| Crystal | Symmetry | Case | Functional | Remark | Result |
|---|---|---|---|---|---|
| theta-Al2O3 | - | magnesium at the aluminum position, charge 0, spin 1/2, on the Al site with 6 O at a mean 1.93 Å, about C1 symmetry, nucleus: O with 2 Al at 1.83 to 1.96 Å and 1 Mg at 2.12 Å, with the most spin | HSE06 | HSE06, which gave the structure, may spread the hole too far | net p spin on the atom (in its PAW sphere) 0.641 electrons |
| amorphous In3GaZn2O8 capped with amorphous Al2O3 | - | In atom (bonded to 5 O at 2.04 to 2.48 Å; 4.1 Å from the defect's centre; 1.1 Å into the amorphous In3GaZn2O8 from the interface) at an O vacancy with added H (charge +3; 1.2 Å into the amorphous In3GaZn2O8 from the interface) in a stack | HSE06 ΔSCF | atoms' shifts narrowly missed their lab check; one small model of the interface; includes a wider rearrangement of the stack; atoms move off their sites; the passivant doesn't stay bonded at the defect | core-level In 3d binding-energy shift (relative to the same atom without the defect) 1.01 eV |
| InAlP2 (space group P-4m2) in which Be replaces 6.25% of the Al atoms (6.8×10²⁰ cm⁻³) | - | ordered alloy, periodic array of neutral dopants, at the undoped r2SCAN lattice, no spin-orbit coupling | HSE06 on r2SCAN geometries | not checked against measurements | number of free holes per dopant 1; theoretical band gap of the undoped host 2.267 eV |
| Mo at the Σ3 (112)[1-10] symmetric tilt grain boundary in fcc Ir | - | substituting for Ir, 2.76 solute atoms per nm² | r²SCAN | the solute's site lies off the boundary plane | shortest Mo-Ir distance 2.64 Å; Bader charge of the Mo solute 1.21 e; expansion normal to the boundary, relative to the clean one 0.01 Å |
| 4H-SiC(0001):H (1 H per top Si) | - | band of the antisymmetric deformation of CH3 bonded to N (mixed with the umbrella of CH3 bonded to N; 12 modes per cell) at the reacting site after the step Si-H* + Hf(NMe2)4 → Si-Hf(NMe2)3* + HNMe2, 1.0 nm² cell | PBEsol | not checked against measurements; the product may have lower forms | infrared intensity (per cell, field normal to the surface) 19 km/mol |
| HfO2 | - | PKA on the Hf sublattice, monoclinic baddeleyite structure, axes a < b < c, β = 99°, bonded to 7 O, 192-atom cell at 0 K, kicked about 3° off [-100], 46° from pointing at a bonded neighbour, on a line that passes 0.9 Å from the O atom 3.4 Å ahead, one trajectory after a recoil of 46.9 eV | r2SCAN molecular dynamics | - | potential energy over the perfect crystal's (at 92.2 fs) 28.76 eV; potential energy over the perfect crystal's (at 137.99 fs) 29.95 eV; potential energy over the perfect crystal's (at 206.23 fs) 28.75 eV; potential energy over the perfect crystal's (at 311.58 fs) 27.23 eV; potential energy over the perfect crystal's (at 463.56 fs) 22.93 eV; potential energy over the perfect crystal's (at 694.85 fs) 18.39 eV |
| α-quartz SiO2 | P3221 | Hf on Si's site next to S on O's site, charge -1, spin 1/2, about C1 symmetry, nucleus: Hf with 3 O at 1.94 to 1.97 Å and 1 S at 2.42 Å, part of the defect and with the most spin | HSE06 | hardly checked against measurements for such a metal; this charge is never the stable one; the orbital term is left out, and may be large; the isotropic part lacks core polarization | isotropic ¹⁷⁷Hf hyperfine coupling a 277 MHz; axial ¹⁷⁷Hf hyperfine coupling b (A∥ = a + 2b) 16.1 MHz |
| aqueous [Ge(C6H5O)(OH)3(H2O)] | - | trigonal bipyramidal, singlet, ligand bound by 1 phenolic O; ligand, in any protonation state: phenolate | ωB97M-V/SMD//B3LYP-D4 with 12 explicit outer waters | - | total intrinsic atomic orbital charge on the outer waters 0.06 e |
| wurtzite GaN | - | complex formed by indium at the gallium position and zinc at the gallium position, net spin 1 μB at charge 0 and 0 μB at charge -1 | HSE06 | - | transition level above valence band (0/-1) 0.39 eV; transition level below conduction band (0/-1) 2.83 eV |
| hydroxylated wurtzite ZnO(0001), with 5.6 bridging OH per nm² | - | surface Zn atom (bonded to H and 3 O; 1.0 Å below the adsorbate-free surface's top heavy atom) beside reacted SiHMe3 (split into C3H9Si (on O) and H (on Zn)), coverage 0.92 per nm² | HSE06 ΔSCF on r2SCAN+rVV10 geometries | its lab check passed, but had no case like this; the slab has an unscreened polarization field; the slab's own field lowers the top's lines by roughly 0.2 eV against the substrate's; other products may be lower | core-level Zn 2p3/2 binding-energy shift (relative to the substrate's own line) -0.13 eV |
| N substituting for O near the a-SiO2/a-InGaZnO4 interface | - | 5.5 Å into the amorphous SiO2 from interface 1, at a site bonded to 2 Si | HSE06 | one site in one model | net spin moment (charge state +3) 2 μB; length of the N atom's shortest bond, to O (charge state +3) 1.233 Å; intrinsic atomic orbital (IAO) charge of the N atom (charge state +3) 0.00 e; largest Hirshfeld spin of one atom, on N (charge state +3) 1.23 μB |
| amorphous Ga-Zn oxide (Ga:Zn = 1:5) | - | metal atom (of those within 4 Å) whose 1s level changes most at an O vacancy (charge +2) | r2SCAN ΔSCF | not checked against measurements; a learned potential made the glass; without the cell's charged background, about 0.2 eV higher per unit of positive charge; some sites include a lasting rearrangement of the glass | core-level Zn 2p binding-energy shift (relative to its element's mean in the defect-free film, mean over the 18 sites where it's bonded to 3 O) 0.97 eV; core-level Zn 2p binding-energy shift (relative to its element's mean in the defect-free film, mean over the 5 sites where it's bonded to 4 O) 0.38 eV |
| H-capped Si(111) (every first-layer Si bearing a single H) | - | ordered monolayer of the alkene C13H24 (Si-H* + R-CH=CH2 → Si-CH2CH2R*, R = undec-10-enyl), 5.21 molecules per nm², 2 per cell | rev-vdW-DF2 | not checked against measurements | reaction energy per molecule (from the uncoated surface and the gas, negative if favourable) -1.55 eV; reaction energy per area (from the uncoated surface and the gas, negative if favourable) -8.1 eV/nm² |
| gas-phase dissociative ionization e⁻ + MoF5(hmds) → MoF4(hmds) + F⁺ + 2 e⁻ | - | hmds: bis(trimethylsilyl)amido | ωB97M-V//ωB97X-D3(BJ) | not checked against measurements | thermochemical threshold energy at 0 K 20.63 eV |
| aqueous [Si(C9H6NO)(OH)4]⁻ | - | trigonal bipyramidal, singlet, ligand bound by 1 phenolic O; ligand, in any protonation state: 8-hydroxyquinolinate | B3LYP-D4/C-PCM with 12 explicit outer waters | - | mean bond length from Si to the ligand's phenolic O 1.792 Å; mean bond length from Si to hydroxide 1.707 Å; number of hydrogen bonds donated to the outer waters 2; number of hydrogen bonds accepted from the outer waters 7 |
| C interstitial (C_i) near the interface, nitrided SiO2 on 4H-SiC polar faces | - | 5.5 Å into the amorphous SiO2 from interface 1, the Si face, (0001), of 4H-SiC against nitrided SiO2, bonded to 1 O + 1 Si at charge +2, bonded to 1 O + 2 Si at charge -1 | TASK | one site in one model; one charge is only metastable; includes a wider rearrangement of the stack; the same calculation in HSE06 missed its lab check | transition level above valence band of 4H-SiC (+1/0) -0.24 eV |
| ordered inverse spinel Zn2SnO4 | P4122, no. 91 | boron at the tin position | r²SCAN | - | Bader charge of the B atom (defect charge +2) 2.42 e; Bader charge of the B atom (defect charge -1) 2.42 e |
| gas-phase proton-transfer reaction SiH2Cl2 + CH3SH → SiHCl2SCH3 + H2 | - | - | ωB97M-V//ωB97X-D3(BJ) | this method missed its lab check on activation energies | activation enthalpy at 298 K (from separated reactants, singlet path) 175.9 kJ/mol |
| (0001) surface of β-Si3N4 bearing 6.0 NH2 and 6.0 NH per nm², with 4.0 NH2 per nm² replaced by F | - | one impact of a neutral 25 eV Ar atom, incident along the normal, aimed at a point 0.1 Å from the highest Si atom, on a line that passes 0.54 Å from H 0.8 Å above the top and 0.95 Å from N at the top, slab at 0 K | r2SCAN molecular dynamics | not checked against measurements; the total energy wasn't well conserved; one trajectory, not a mean | kinetic energy of the reflected Ar 4.14 eV; share of its energy that the reflected Ar keeps 16.6 % |
| O interstitial close to the Si(001)/HfSiO4 interface | - | 0.8 Å into the Si from interface 2, the lower (001) face of Si against HfSiO4, bonded to 2 Si at charge 0, bonded to 1 Hf + 1 Si at charge -2, Fermi level at the VBM of Si, against O2 molecules | r²SCAN | one site in one model; includes a wider rearrangement of the stack; the defect moves or rebonds away from this site; its depth differs with its charge; not checked against measurements | formation energy (charge -2) -1.85 eV |
| Si2H6(ad) → 2 SiH3(ad) on Si-terminated Mo3Si(110), precovered with 7.4 Br per nm² | - | 1.35 nm² cell | rev-vdW-DF2 | this method missed its lab check on clean surfaces' barriers; the layer rearranges into a higher form than its reference, and a lower one may exist; an adsorbed state may be short-lived; the saddle has no imaginary mode on a rigid slab; the saddle is mainly another motion than the bond's breaking | reverse activation barrier from the separately adsorbed products 2.38 eV |
| reaction Ru(C2H5)Cp(CO)2* + H* → Ru(C2H5)(CO)2* + CpH* on Ru(10-11) | - | - | optB88-vdW//rev-vdW-DF2 | the same calculation in rev-vdW-DF2 missed its lab check; the saddle is only one stage's, and another may be higher; DFT didn't follow the whole path | activation barrier from the separately adsorbed reactants 0.89 eV |
| m-ZrO2 | - | complex formed by yttrium at the zirconium position and the oxygen vacancy, charge 0, spin 1/2, on the O site with 3 Zr at a mean 2.09 Å, about C1 symmetry, nucleus: O with 3 Zr at 2.11 to 2.30 Å and 1 Y at 2.29 Å, 4.52 Å from the atom with the most spin | r2SCAN on HSE06 geometries | in a test radical the isotropic part was over 25% off the all-electron value | isotropic ¹⁷O hyperfine coupling a -7.26 MHz; axial ¹⁷O hyperfine coupling b (A∥ = a + 2b) -3.37 MHz |
| bare θ-TaN(0001), ending in Ta | - | surface Ta atom (bonded to 3 N, and to 2 C and 2 O of the adsorbate; 0.1 Å above the adsorbate-free surface's top heavy atom) beside reacted Mo(CO)6 (split into C5MoO5 (on Ta) and CO (on Ta)), coverage 1.12 per nm² | r2SCAN on r2SCAN+rVV10 geometries | the surface is metastable, as it has a lower form; other products may be lower | Bader charge of Ta (ground state) 1.37 e; Bader charge of Ta (with the core hole, counting its charge) 0.88 e |